Simulation summary

SrMg2BiSb (P3m1), at 600 K by r2SCAN+rVV10 → third-order force as a percentage of the second-order force for classical thermal displacements 29, percentage contribution of four-phonon processes to the scattering of heat-carrying phonons 16, coherences' conductivity κC as a percentage of total lattice thermal conductivity 3
MgB9N (R-3m), at 600 K by DFT-r2SCAN → third-order force as a percentage of the second-order force for classical thermal displacements 16, percentage contribution of four-phonon processes to the scattering of heat-carrying phonons 10, coherences' conductivity κC as a percentage of total lattice thermal conductivity 17
MnMo2O8 (P-1, No. 2), at 600 K by r2SCAN+U+rVV10 → third-order force as a percentage of the second-order force for classical thermal displacements 20, percentage contribution of four-phonon processes to the scattering of heat-carrying phonons 15, coherences' conductivity κC as a percentage of total lattice thermal conductivity 9
ordered GaAs0.75P0.25 (P-43m, No. 215), at 600 K by DFT-r2SCAN → third-order force as a percentage of the second-order force for classical thermal displacements 22, percentage contribution of four-phonon processes to the scattering of heat-carrying phonons 16, coherences' conductivity κC as a percentage of total lattice thermal conductivity 2
Rb3FeS3 (Cmce, No. 64), at 300 K by r2SCAN+rVV10 → third-order force as a percentage of the second-order force for classical thermal displacements 24, percentage contribution of four-phonon processes to the scattering of heat-carrying phonons 16, coherences' conductivity κC as a percentage of total lattice thermal conductivity 29
Sr4Hf3SnO12 (P-1, No. 2), at 300 K by DFT-r2SCAN → third-order force as a percentage of the second-order force for classical thermal displacements 14, percentage contribution of four-phonon processes to the scattering of heat-carrying phonons 10, coherences' conductivity κC as a percentage of total lattice thermal conductivity 14
Sr3SnSe4 (Pmm2, No. 25), at 300 K by r2SCAN+rVV10 → third-order force as a percentage of the second-order force for classical thermal displacements 22, percentage contribution of four-phonon processes to the scattering of heat-carrying phonons 17, coherences' conductivity κC as a percentage of total lattice thermal conductivity 9
BaSm2PdO5 (P4/mbm), at 600 K by DFT-r2SCAN → third-order force as a percentage of the second-order force for classical thermal displacements 21, percentage contribution of four-phonon processes to the scattering of heat-carrying phonons 16, coherences' conductivity κC as a percentage of total lattice thermal conductivity 29
Mg5MnSe6 (C2/m), at 300 K by DFT-r2SCAN → third-order force as a percentage of the second-order force for classical thermal displacements 21, percentage contribution of four-phonon processes to the scattering of heat-carrying phonons 15
pyrochlore Nd2Sn2O7, at 300 K by DFT-r2SCAN → third-order force as a percentage of the second-order force for classical thermal displacements 14, percentage contribution of four-phonon processes to the scattering of heat-carrying phonons 9, coherences' conductivity κC as a percentage of total lattice thermal conductivity 7
NiPtF6 (R-3, No. 148), at 300 K by r2SCAN+U → third-order force as a percentage of the second-order force for classical thermal displacements 17, percentage contribution of four-phonon processes to the scattering of heat-carrying phonons 7, coherences' conductivity κC as a percentage of total lattice thermal conductivity 3
BaAl2GeS6 (P1), at 300 K by DFT-r2SCAN → third-order force as a percentage of the second-order force for classical thermal displacements 16, percentage contribution of four-phonon processes to the scattering of heat-carrying phonons 13, coherences' conductivity κC as a percentage of total lattice thermal conductivity 14
CoU2O6 (P321, No. 150), at 600 K by r2SCAN+U → third-order force as a percentage of the second-order force for classical thermal displacements 21, percentage contribution of four-phonon processes to the scattering of heat-carrying phonons 6, coherences' conductivity κC as a percentage of total lattice thermal conductivity 28
La6RhO12 (R-3, No. 148), at 600 K by DFT-r2SCAN → third-order force as a percentage of the second-order force for classical thermal displacements 22, percentage contribution of four-phonon processes to the scattering of heat-carrying phonons 9, coherences' conductivity κC as a percentage of total lattice thermal conductivity 28
BaTaNbS6 (P3, No. 143), at 300 K by r2SCAN+rVV10 → third-order force as a percentage of the second-order force for classical thermal displacements 19, percentage contribution of four-phonon processes to the scattering of heat-carrying phonons 15, coherences' conductivity κC as a percentage of total lattice thermal conductivity 23
VAu2 (Immm, No. 71), at 300 K by DFT-r2SCAN → third-order force as a percentage of the second-order force for classical thermal displacements 20, percentage contribution of four-phonon processes to the scattering of heat-carrying phonons 15, coherences' conductivity κC as a percentage of total lattice thermal conductivity 0.00
21H-SiC (P3m1), at 600 K by DFT-r2SCAN → third-order force as a percentage of the second-order force for classical thermal displacements 15, percentage contribution of four-phonon processes to the scattering of heat-carrying phonons 3, coherences' conductivity κC as a percentage of total lattice thermal conductivity 2
Sr3MgGeN4 (Pnna), at 300 K by DFT-r2SCAN → third-order force as a percentage of the second-order force for classical thermal displacements 15, percentage contribution of four-phonon processes to the scattering of heat-carrying phonons 4, coherences' conductivity κC as a percentage of total lattice thermal conductivity 10
chalcopyrite CdGeAs2, at 600 K by r2SCAN+rVV10 → third-order force as a percentage of the second-order force for classical thermal displacements 26, percentage contribution of four-phonon processes to the scattering of heat-carrying phonons 25, coherences' conductivity κC as a percentage of total lattice thermal conductivity 5
ordered MgSe0.5S0.5 (I-42d, No. 122), at 300 K by DFT-r2SCAN → third-order force as a percentage of the second-order force for classical thermal displacements 21, percentage contribution of four-phonon processes to the scattering of heat-carrying phonons 9, coherences' conductivity κC as a percentage of total lattice thermal conductivity 1
α-NbO2 (I41/a), at 300 K by DFT-r2SCAN → third-order force as a percentage of the second-order force for classical thermal displacements 16, percentage contribution of four-phonon processes to the scattering of heat-carrying phonons 4, coherences' conductivity κC as a percentage of total lattice thermal conductivity 18
Cu3VTe3Se (R3m, No. 160), at 600 K by DFT-r2SCAN → third-order force as a percentage of the second-order force for classical thermal displacements 28, percentage contribution of four-phonon processes to the scattering of heat-carrying phonons 18, coherences' conductivity κC as a percentage of total lattice thermal conductivity 3
RhSb3S8 (R-3m, No. 166), at 300 K by r2SCAN+rVV10 → third-order force as a percentage of the second-order force for classical thermal displacements 17, percentage contribution of four-phonon processes to the scattering of heat-carrying phonons 4, coherences' conductivity κC as a percentage of total lattice thermal conductivity 4
SrSb2O4 (C2/m), at 600 K by r2SCAN+rVV10 → third-order force as a percentage of the second-order force for classical thermal displacements 22, percentage contribution of four-phonon processes to the scattering of heat-carrying phonons 13, coherences' conductivity κC as a percentage of total lattice thermal conductivity 20